DFT-r2SCAN run on C15 Laves phase BaPd2 finished: DOS within ~0.4 eV of EF = 0.230 states/eV per atom